Simulation summary

[ωB97X-D3(BJ)] gaseous CHF2CHF2⁻, doublet, in loosely held pieces, anion of: 1,1,2,2-tetrafluoroethane (remark: the ion is at best metastable): minimum internuclear distance r_min(C–F) = 1.359 Å, minimum internuclear distance r_min(C–H) = 1.092 Å, C-C internuclear distance = 1.466 Å
[PBE0-D3(BJ)//ωB97X-D3(BJ)] gas-phase dissociation SiH(NEt2) → Si(NEt2) + H (remark: not checked against measurements): bond dissociation energy at 0 K = 3.05 eV
[transition-state theory on ωB97M(2)//PBE0-D3(BJ)] gas-phase reaction MoO2Cl2 + H2O → MoO2Cl(OH) + HCl (remark: not checked against measurements; the barrier from the reactants' complex may be much higher): log10 of the pseudo-first-order rate coefficient (s⁻¹) at 200 °C under 100 Pa of the co-reactant = -2.9, log10 of the pseudo-first-order rate coefficient (s⁻¹) at 300 °C under 100 Pa of the co-reactant = -1.9, log10 of the pseudo-first-order rate coefficient (s⁻¹) at 400 °C under 100 Pa of the co-reactant = -1.1
[transition-state theory on rev-vdW-DF2//r2SCAN+rVV10] a-SiO2 with an OH site density of 4.1 sites/nm², methoxo(methyl)bis(methylcyclopentadienyl)hafnium adsorbed on a full inhibitor layer of bis(dimethylamino)dimethylsilane (bound by SiMe2(NMe2)2 + H* → SiC4H12N* + C2H7N; 2.1 per nm²), less one molecule per cell,, slab cell with a surface area of 1.45 nm² (remark: not checked against measurements; one patch of a glass that a learned potential made; the reference layer relaxed to a lower form; the slab has a lower form; with estimated vibrations): Arrhenius parameter Ea of molecular desorption at 250 °C = 0.74 eV, log10(k_des/s⁻¹) for molecular desorption at 150 °C = 9.9, log10(k_des/s⁻¹) for molecular desorption at 250 °C = 11.6, log10(k_des/s⁻¹) for molecular desorption at 350 °C = 12.7
[r2SCAN ΔSCF] amorphous InGaZnO4 generated with a cooling rate of 3 K/ps, O atom (neighbours Ga at 1.81 Å (which has 4 O), Ga at 1.89 Å (6 O), In at 2.22 Å (6 O); 2.7 Å from the defect) at interstitial H (charge -1; as H on metal; nearest metals Zn at 1.6 Å, Ga at 2.0 Å, Zn at 2.2 Å, Zn at 2.8 Å and Ga at 2.9 Å) (remark: not checked against measurements; a learned potential made the glass; usually not the lowest form at this charge; without the cell's charged background, about 0.2 eV higher per unit of positive charge): O 1s core-level shift (CLS) from the mean O binding energy in the pristine film = -0.25 eV
[RPBE//r2SCAN+rVV10] (0001) surface of fluorinated α-Al2O3, 10.2 F atoms/nm², reaction Al(CO)2* + 3 F* → Al vacancy + AlF3(CO)2(g) at a top Al atom (originally bonded to 3 F and 3 O), after surface restructuring, in a cell of 1.37 nm² (remark: not checked against measurements; a state may be metastable; the starting site has a lower form; the surface has many rebuilt forms, and lower ones may exist): desorption energy (E_des) of the etch product = 2.15 eV
[RPBE//rev-vdW-DF2] adsorbed ScBr3 on Al/Sc-terminated Al3Sc(111) (remark: the same calculation in rev-vdW-DF2 missed its lab check on binding energies): G_ads (harmonic), 10 Pa, 200 °C = -0.58 eV, G_ads (harmonic), 10 Pa, 300 °C = -0.31 eV, G_ads (harmonic), 10 Pa, 400 °C = -0.04 eV
[r2SCAN+rVV10] Ga,Sc-codoped polar orthorhombic (Pca2_1) Hf0.5Zr0.5O2 with Ga on 6.25% and Sc on 6.25% of the cation sites and compensating vacancies on 3.12% of the O sites, stress-free, one Hf14Zr14Ga2Sc2O62 SQS, most favourable unconstrained ferroelectric reversal path identified in a cell of 32 f.u. (remark: not checked against measurements; a more distorted form of the stress-free polar phase is lower): ferroelectric switching barrier = 30.8 meV per formula unit
[RPBE-D3//r2SCAN+rVV10] atomic H adsorbed on bare monoclinic HfO2(001), adsorbate density 0.95 nm^-2 (remark: not checked against measurements; the surface is metastable, as it has a lower form): binding energy to the surface (negative if bound) = -1.42 eV, adsorption energy using one-half the total energy of free H2 as the zero = 0.87 eV
[RPBE//rev-vdW-DF2] conversion of surface-bound Al(CH3)3 and RuF5 into surface-bound Al(CH3)3F and RuF4 on Ru(0001) (remark: a lower path, on which other bonds change too, may exist; no saddle, as the path falls straight to the products; further bonds break past the saddle): maximum energy along the proposed reaction path, relative to the separately adsorbed reactants = 0.60 eV
[ωB97M-V//ωB97X-D3(BJ)] gaseous InCl2(OPh), name: dichloro(phenoxo)indium: cation energy change on optimisation from the neutral molecule's geometry = -0.54 eV, energy change of the anion on relaxation from the neutral geometry = -1.43 eV
[rev-vdW-DF2] the reaction Mo(CO)6* + O* → Mo(CO)5* + CO2* on Mo(110) precovered with 4.6 O per nm², 1.75 nm² cell (remark: the barrier may be too high, as the path starts above the reactants' lowest state): Mo-C separation at the saddle point for the dissociating bond = 3.35 Å, C-O bond length in the transition state (forming bond) = 1.64 Å, rigid-slab imaginary frequency at the first-order saddle point, given as a positive number = 271 1/cm, net atomic Bader charges summed over the adsorbate in the transition state = -3.32 e, change in forward activation energy on including zero-point energy = -0.02 eV
[r2SCAN] TiC (space group Fm-3m): bulk modulus B = 263 GPa; vs experiment: bulk modulus = 242 GPa (NaCl structure, from elastic constants)
[PBE0-D3(BJ)/SMD//B3LYP-D4] SiF2O(SiH2O) ring + HF2⁻ reaction (aqueous, Si-O cleavage at SiF2-O, strained SiO2 cluster model), extra explicit waters: 3, etchant: 1 M, mechanism: associative (remark: this method missed its lab check; the change with temperature is unreliable): log10 k (Eyring, per bond, k in s⁻¹, 80 °C, 1 M etchant) = 6.4
[harmonic transition-state theory on optB88-vdW//rev-vdW-DF2] the reaction Ta(NH3)Cl4* → Ta(NH3)Cl3* + Cl* on N-terminated ε-TaN(10-11) (remark: the same calculation in rev-vdW-DF2 missed its lab check on barriers; the saddle is mainly another motion than the bond's breaking): log10(kf/s⁻¹) at 200 °C = 11.4, log10(kf/s⁻¹) at 300 °C = 11.7, log10(kf/s⁻¹) at 400 °C = 11.9, log10(k_rev/s⁻¹) at 300 °C, per site at unit coverages = 1.8
[r2SCAN] NiAl intermetallic (space group Pm-3m), substrate-free layer, 3.04 nm thick, parallel to the (110) plane, slab of 15 atomic layers, ordered O adlayer (8.6 atoms/nm²) on the top surface, 300 K, transport along [001], projected onto atomic spheres: G_surf/G_total (ballistic, surface states having over 75% of their weight within 5 Å of the surface) = 4 %